Computed values

HSE06+D3(BJ) predicts that triclinic CH8N4O4Te (P-1, #2) (+1% equibiaxial strain in (100)) has a calculated energy gap of 4.47 eV. MS1 gives monoclinic CsAgAu2Se2 (C2/m, #12) (+1.6% equibiaxial strain in (001)) a calculated energy gap of 2.02 eV. LDA gives cubic MoCo4Pt (F-43m, #216) (+2% equibiaxial strain in (001)) a calculated energy gap of 0.00 eV. HSE06 gives trigonal TiWAl10 (P312, #149) (+0.5% equibiaxial strain in (0001)) a calculated energy gap of 0.00 eV. vdW-DF2 predicts that orthorhombic scandium disilicide (Cmcm, #63) ([010]–[100] shear strain: +1.5%) has a calculated energy gap of 0.00 eV. rVV10 predicts that tetragonal Cs3Au2Cl3IBr (I-4m2, #119) has a calculated energy gap of 0.31 eV. HSE06 predicts that orthorhombic CaNi2Pd2Al6 (Amm2, #38) has a calculated energy gap of 0.00 eV. HSE06 predicts that SrCaMgAl7 (P-4m2) has a calculated energy gap of 0.00 eV.